formula; symmetry; case; theory; remark; E_form [eV]
orthorhombic Ti₃Ni₂Si₃; Cmcm, #63; neutral Ti vacancy (15-fold site), 48-atom cell, from the pure elements; vdW-DF2; doubtful: it includes the strain energy of another functional's geometry; 2.43
monoclinic Ge₄Si₃; Cm, #8; neutral Li interstitial, 42-atom cell, Ge-rich; PET-OMAD-S (machine-learned potential); -; -0.07
Ga8N7P; Cm; neutral N vacancy (site 4 of 5), 32-atom cell, from the pure elements; HSE06 hybrid DFT; doubtful: it includes the strain energy of another functional's geometry; 3.00
HfSiC2; Pmc21; neutral Si-on-Hf antisite, 32-atom cell, from the pure elements; HSE06 hybrid DFT; -; 1.29
trigonal ordered Cd₀.₇₅Hg₀.₂₅Se₀.₇₅Te₀.₂₅; P3m1, #156; neutral Cd vacancy (site 2 of 3), 32-atom cell, from the pure elements; HSE06 hybrid DFT; doubtful: it includes the strain energy of another functional's geometry; 3.72
Si11C; P-4m2; neutral Cu interstitial, 48-atom cell, Si-rich; r2SCAN+D3(BJ)-ATM; -; 1.67
rhombohedral Ta₆Nb; R-3, #148; neutral Nb vacancy, 35-atom cell, Ta-rich; PET-OMAD-S (machine-learned potential); -; 2.96
trigonal RbLiSnF₆; P312, #149; neutral F vacancy, 27-atom cell, from the pure elements; r2SCAN+D3(BJ)-ATM; -; 5.00
Ba2AuCu; Amm2; neutral Ba vacancy (6-fold site), 24-atom cell, from the pure elements; r2SCAN meta-GGA; -; 1.62
monoclinic NbTi₅C₆; P2/m, #10; neutral antisite Nb on the Ti sublattice (site 2 of 3), 24-atom cell, from the pure elements; HSE06 hybrid DFT; doubtful: it includes the strain energy of another functional's geometry; 0.51
monoclinic Pb₂CdSnSe₄; P2/m, #10; neutral antisite Sn on the Cd sublattice, 32-atom cell, from the pure elements; SevenNet-0 (machine-learned potential); -; 0.11
monoclinic Ag₂Cu₇; C2/m, #12; neutral N interstitial, 27-atom cell, Ag-rich; DFT (PBEsol); -; 1.55
monoclinic Y₃Sc₂GaN₆; Cm, #8; neutral antisite Sc on the Y sublattice (site 3 of 3), 36-atom cell, from the pure elements; r2SCAN meta-GGA; -; -0.30
trigonal Ta₃Nb₂C₂N₃; P3m1, #156; neutral antisite C on the N sublattice (next to 6 Nb), 40-atom cell, from the pure elements; HSE06 hybrid DFT; doubtful: it includes the strain energy of another functional's geometry; 2.13
cubic MgSc₃O; Pm-3m, #221; neutral antisite Mg on the Sc sublattice, 40-atom cell, from the pure elements; DFT (PBEsol); -; 1.00
hexagonal URhGa; P-62m, #189; neutral interstitial U, 27-atom cell, from the pure elements; SevenNet-0 (machine-learned potential); -; 1.15
Ba2In4GeSn3; P-4m2; neutral In vacancy (site 3 of 3), 30-atom cell, from the pure elements; HSE06 hybrid DFT; doubtful: it includes the strain energy of another functional's geometry; 0.70
tetragonal Y₂Co₂Ga; P4/mbm, #127; neutral antisite Ga on the Co sublattice, 30-atom cell, from the pure elements; DFT (PBEsol); doubtful: it relaxed to a cell whose proportions differ from the given one's by over 8%; -0.54
Ta3Si5C8; Pm; neutral Si vacancy (site 4 of 5), 32-atom cell, from the pure elements; DFT (PBEsol); -; 2.35
orthorhombic Ti₃GaC; Cmmm, #65; neutral Ti vacancy (site 3 of 3), 30-atom cell, from the pure elements; r2SCAN meta-GGA; -; 2.95
trigonal CaMg₂AsSb; P3m1, #156; neutral antisite Ca on the Mg sublattice (4-fold site), 45-atom cell, from the pure elements; TM; doubtful: it includes the strain energy of another functional's geometry; -0.21
orthorhombic Sc₆Ag₅Cu; Immm, #71; neutral Sc vacancy (next to 6 Ag, 2 Cu and 6 Sc), 24-atom cell, from the pure elements; N12; doubtful: it includes the strain energy of another functional's geometry; 1.64
Ba2CuGa7; P4mm; neutral Ga vacancy (site 3 of 5), 30-atom cell, from the pure elements; WC; doubtful: it includes the strain energy of another functional's geometry; 1.54
Ta2MoZn; P4/mmm; neutral Ta-on-Zn antisite, 32-atom cell, from the pure elements; r2SCAN meta-GGA; -; 0.43
tetragonal Ca₂Pt₄NiGe₃; P-4m2, #115; neutral Ca vacancy, 30-atom cell, from the pure elements; OFR2; doubtful: it includes the strain energy of another functional's geometry; 3.49
monoclinic ordered In₀.₄Ga₀.₆N; Cm, #8; neutral antisite In on the Ga sublattice (site 3 of 3), 30-atom cell, from the pure elements; DFT (PBEsol); doubtful: it relaxed to a cell whose proportions differ from the given one's by over 8%; 1.08
cubic CaAuCu₄; F-43m, #216; neutral Cu vacancy, 24-atom cell, from the pure elements; DFT (PBEsol); -; 0.79
tetragonal MgRh₂NiC; P4/mmm, #123; neutral Rh vacancy, 30-atom cell, from the pure elements; HSE06 hybrid DFT; doubtful: it includes the strain energy of another functional's geometry; 2.16
ScIn2Al3N6; Cm; neutral Al-on-In antisite (site 2 of 2), 36-atom cell, from the pure elements; HSE06 hybrid DFT; doubtful: it includes the strain energy of another functional's geometry; -3.26
orthorhombic Hf₃Ti₂C₂N₃; Imm2, #44; neutral Hf vacancy (site 3 of 3), 50-atom cell, from the pure elements; r2SCAN meta-GGA; -; 4.10
PbSi2C3; P3m1; neutral C vacancy (site 3 of 6), 36-atom cell, from the pure elements; vdW-DF-C09; doubtful: it includes the strain energy of another functional's geometry; -1.60
hexagonal ordered Sr₀.₅Ca₀.₅Pd₂In; P-6m2, #187; neutral antisite In on the Ca sublattice, 32-atom cell, from the pure elements; PET-OMat-S (machine-learned potential); -; 0.98